Calculated properties

Within r2SCAN on HSE06 geometries, a Li$_{\mathrm{Al}}$-V$_{\mathrm{N}}$ pair in aluminium nitride (charge -2, spin 1/2, about Cs symmetry, nucleus: Al with 3 N at 1.92 to 1.96 Å, 2.99 Å from the atom with the most spin, mean of 2 alike) (remark: the isotropic part lacks core polarization) is found to have an a$_{iso}$(²⁷Al) of 78.0 MHz and a b(²⁷Al) = (A$_∥$ − A$_{iso}$)/2 of 14.2 MHz.

A freestanding 1.12-nm-thick (0001)-oriented thin film of rhenium (P6$_3$/mmc) (thickness of 5 atomic planes) was studied in PBEsol on rescaled r2SCAN geometries (remark: this method missed its lab check on elements' work functions), where its work function Φ equals 5.09 eV.

the aqueous conversion of [Zr(C7H5O3)(OH)3(H2O)2] (distorted octahedral, singlet, ligand bound by 1 carboxyl O, protonated at phenolic O) to [Zr(C7H4O3)(OH)2(H2O)2] (octahedral, singlet, ligand bound by 1 carboxyl O and 1 phenolic O) (balanced by liquid water; ligand, in any protonation state: salicylate) was studied in r2SCAN-D4/SMD//B3LYP-D4 with no outer waters (remark: not checked against measurements), where its standard Gibbs energy change (ΔG°, 25 °C) equals 1.7 kJ mol⁻¹.

Within rev-vdW-DF2, *SiHN(CH$_3$)$_2$ → *SiN(CH$_3$)$_2$ + *H on the Si/Ti-terminated Ti$_5$Si$_3$(0001) facet (remark: the program warned about an electronic state; the barrier may be too low, as DFT didn't follow the whole path) is found to have a Si-H bond length in the transition state (breaking bond) of 1.94 angstrom, a TS imaginary mode frequency with a frozen slab (absolute value) of 229 cm^-1, a q$_{ads}$(TS), net Bader charge of -1.02 e and a zero-point vibrational energy correction to the forward reaction barrier of -0.07 eV.

Within LAK on r2SCAN geometries, an O atom (bonded to 1 Ga and 2 Zn; 2.85 Å from the defect) at an O vacancy (charge +2; the missing O was bonded to 2 In, 1 Ga and 1 Zn; nearest metals In at 2.0 Å, Ga at 2.1 Å, In at 2.6 Å, Zn at 2.8 Å and Zn at 3.2 Å) in amorphous In-Ga-Zn oxide (In:Ga:Zn = 3:1:2) (remark: such values missed their lab check; a learned potential made the glass; includes a lasting rearrangement of the glass) is found to have a ¹⁷O quadrupole coupling constant (C_Q) of 3.96 MHz.

Within LAK with a full core hole on r2SCAN geometries, an O atom (neighbours Zn at 1.93 Å (which has 4 O), In at 2.05 Å (5 O), In at 2.13 Å (6 O)) in amorphous InZnO_x (In/Zn = 5/1) (defect-free quenched configuration #5, spectral broadening 1 eV, measured ZnO peak used as the energy calibration standard) (remark: such values missed their lab check; a learned potential made the glass) is found to have a leading-edge position of the O K-edge XAS at σ$_{abs}$ = 0.25 Mb of 531.33 eV, a spectral centroid E$_c$ of the oxygen K-edge absorption in the range 528 to 548 eV of 537.95 eV, a location of the 1st of 3 maxima in the O K-edge absorption cross-section of 534.5 eV, an O K-edge absorption peak energy (2nd of 3 peaks) of 537.6 eV and an energy of the 3rd of 3 peaks in the O K-edge XAS spectrum of 539.6 eV.

Within r2SCAN ΔSCF on r2SCAN+rVV10 geometries, a Cl atom (bonded to Al) of intact adsorbed AlCl3 on α-quartz SiO$_2$(10$\bar{1}$0) bearing 7.6 vicinal Si-OH per nm² (0.76 nm⁻² coverage) (remark: not checked against measurements) is found to have a ΔBE(Cl 2p3/2) vs. Cl bonded to Al in AlCl$_3$(g) of -1.67 eV, a Cl 2p3/2 BE shift, initial-state part (reference: Cl bonded to Al in gas-phase AlCl$_3$) of -0.98 eV and a screening contribution to the Cl 2p3/2 binding energy shift with respect to Cl bound to Al in gaseous AlCl$_3$ of -0.69 eV.

Within r2SCAN+rVV10, the band of the in-plane vibration of H bonded to three Ir (the higher in wavenumber of 2 such; one mode per cell) at the reacting site before the step OMe* + H* → MeOH (earlier: MeOH dissociates at a bond to H) on clean Ir(111) (computational cell 1.0 nm² in area) (remark: such values missed their lab check in r2SCAN+rVV10) is found to have an ω$_{harm}$ of 719 cm^-1 and an ω$_{harm}$ (D in place of H) of 509 cm^-1.

Within ωB97X-D3(BJ), gaseous Ru(CO)2(tBu-dad) (name: dicarbonyl(1,4-di-tert-butyl-1,4-diazabutadiene)ruthenium) (remark: a ground state's spin is unsure) is found to have a zero-point energy of 8.428 eV.

An O atom (bonded to 3 In; to 3 In and 1 Zn without the defect; 2.81 Å from the defect) at interstitial H (charge -1; as a hydroxyl; nearest metals Zn at 2.5 Å, Zn at 2.6 Å, Zn at 2.6 Å, In at 2.7 Å and In at 2.8 Å) in amorphous In-Zn oxide (In:Zn = 2:1) was studied in HSE06 on r2SCAN geometries (remark: such values missed their lab check; a learned potential made the glass; it may ionize in a larger cell; metals trap two of the electrons, and in HSE06 such forms are almost never as stable as charge +1), where its ¹⁷O quadrupole coupling constant (C_Q) equals 2.11 MHz.

In on Pb's site in galena (PbS) (Fm-3m) (with the pure elements as reservoirs) was studied in HSE06 (remark: not checked against measurements), where its ΔH$_f$ (E$_F$ = E$_{VBM}$ + E$_g$/2) equals 0.07 eV, its favored charge state for the Fermi level at the gap center equals 1 e, its defect formation energy of the +1 charge state for E$_F$ at the valence band edge equals -0.33 eV and its defect formation energy of the -1 charge state for E$_F$ at the valence band edge equals 1.09 eV.

Within PBEsol, chromium atoms randomly occupying molybdenum lattice sites in molybdenum (Im$\bar{3}$m) (6.0 per 100 host sites, ferromagnetic initial configuration) is found to have a shortest Cr–Cr distance of 2.64 angstrom, a d$_{min}$(Cr–Mo) of 2.61 angstrom and a shortest Mo–Mo distance of 2.62 angstrom.

Al at the Σ9 (114)[1$\bar{1}$0] symmetric tilt boundary in face-centred cubic Rh (substituted for Rh, areal solute concentration 3.26 atoms/nm²) was studied in r2SCAN, where its smallest distance between an aluminum atom and any rhodium atom equals 2.46 angstrom, its minimum Al–Al separation equals 2.69 angstrom, its Bader charge q$_B$ of the Al impurity equals 2.09 e and its extra boundary-normal displacement of the grains compared with the clean boundary (positive = expansion) equals -0.03 angstrom.

Within r2SCAN, an O atom (bonded to 4 In; 3.00 Å from the defect) at interstitial H (charge -1; as H on metal; nearest metals In at 1.8 Å, In at 3.1 Å, In at 3.4 Å, In at 3.5 Å and In at 3.5 Å) in non-crystalline In–Ga–Zn oxide with [In]:[Ga]:[Zn] = 4:1:1 (remark: not checked against measurements; a learned potential made the glass; usually not the lowest form at this charge; without the cell's charged background, about 0.2 eV higher per unit of positive charge; with the core hole its sign may differ) is found to have an initial-state O 1s core-level binding energy shift relative to the O average in the defect-free film of -0.35 eV and an initial-state O 1s core-level binding energy shift relative to the same atom in the defect-free structure of -0.16 eV.

Within PBEsol ΔSCF on r2SCAN geometries, interstitial H next to interstitial H in zinc-blende ZnSe (F-43m) (charge 0, atom: Zn with 4 Se at 2.44 to 2.46 Å, 4.6 Å from the defect) (remark: such values missed their lab check, which had only other elements) is found to have a Zn 2p core-level shift relative to the perfect crystal of -0.02 eV.

Within PBEsol on HSE06 geometries, a Ni$_{\mathrm{Ti}}$ center in antiferrodistortive strontium titanium trioxide (charge -2, spin 1, about C4h symmetry, nucleus: Ni with 6 O at 2.04 Å, part of the defect and with the most spin) (remark: transition-metal guests' couplings missed their lab check; some of the distortion may be the host's own; the orbital term is left out, and may be large) is found to have a b(⁶¹Ni) (A∥ = a$_{iso}$ + 2b) of -0.07 MHz.